Simulation summary

[RPBE] (11-20)-oriented 2H-gallium(III) arsenide surface, film thickness 4.1 Å (remark: doubtful: it includes the strain energy of another functional's geometry): surface formation energy = 0.35 J/m^2; vs measured: GaAs (zinc-blende, F-43m): surface energy 0.86 J/m² ((110) face)
[PET-OMat-S (machine-learned potential)] (110)-oriented RuNiGe2 surface (P4/mmm), film thickness 4.3 Å: surface formation energy = 0.78 J/m^2
[r2SCAN] (010)-oriented MoGeO4 surface (Cmmm), film thickness 13.4 Å (remark: not the ground state; doubtful: it includes the strain energy of another functional's geometry): surface formation energy = 0.96 J/m^2
[PET-OMat-S (machine-learned potential)] (111)-oriented L12 Ni3In surface, film thickness 6.5 Å: surface formation energy = 1.31 J/m^2
[PBEsol] (001)-oriented titania surface (Pnma), film thickness 18.1 Å: surface formation energy = 0.79 J/m^2; vs measured: TiO2 (rutile, P42/mnm): mean surface energy 2.2 J/m² (anhydrous surface)
[SevenNet-l3i5 (machine-learned potential)] (010)-oriented diplatinum silicide surface (Pnma), film thickness 7.3 Å: surface formation energy = 1.32 J/m^2
[PBE] ZrGe (Pnma), (100) surface, 10.5 Å film (remark: doubtful: it includes the strain energy of another functional's geometry): surface formation energy = 2.04 J/m^2
[PBE] (11-20)-oriented Au3AgIn surface (P3m1), film thickness 6.9 Å: surface formation energy = 0.67 J/m^2
[PET-OMat-S (machine-learned potential)] (110)-oriented MnFe2Co surface (P4mm), film thickness 6.0 Å: surface formation energy = 2.45 J/m^2
[PET-MAD-S 1.6 (machine-learned potential)] (110)-oriented fcc palladium surface, film thickness 5.6 Å: surface formation energy = 1.90 J/m^2; vs measured: Pd (fcc, Fm-3m): mean surface energy 2.1 J/m²
[PET-OMat-S (machine-learned potential)] (001)-oriented MnAu2 surface (I4/mmm), film thickness 8.7 Å: surface formation energy = 1.18 J/m^2
[r2SCAN] (010)-oriented Ag2CuSn surface (P2_1/m), film thickness 4.6 Å (remark: doubtful: it includes the strain energy of another functional's geometry): surface formation energy = 0.80 J/m^2